Simulation summary

| Compound | Space group | Case | Functional | Remark | Seebeck coefficient at 300 K (doping 1e+18 per cm³) [μV/K] | Seebeck coefficient at 300 K (doping 1e+19 per cm³) [μV/K] | Seebeck coefficient at 300 K (doping 1e+20 per cm³) [μV/K] | Seebeck coefficient at 300 K (doping 1e+21 per cm³) [μV/K] |
|---|---|---|---|---|---|---|---|---|
| half-Heusler HfRhSb | F-43m | holes | r²SCAN with spin–orbit coupling | The undoped crystal's own electrons and holes change the coefficient by 10 μV/K or more up to 10¹⁸ per cm³ at 900 K, and the second set's often at heavier doping and lower temperature too. Those values hang on the gap, and on giving electrons and holes the same relaxation time. HSE06 gives these bands a gap of 1.44 eV | 545 | 349 | 170 | 47 |